crystal, theory, energy relative to the starting structure [eV]
"Si: silicon with 2 B added and 3 Si removed, in charge state −1, structure 00a8cc", PBEsol, -0.45
"SiO2: α-quartz with 2 C, 1 O and 2 H added, structure 94bde3", PBEsol, 0.24
"HfO2: monoclinic HfO2 with 1 C and 2 F added, structure ebe9c8", PBEsol, -3.10
"SiC: 4H-SiC with 3 C and 1 O added, and 2 Si removed, structure 9e8d1e", PBEsol, -6.45
"GaN: the GaN(10−10) surface with 1 B and 2 O added, and 1 N removed, structure 28b836", PBEsol, -5.64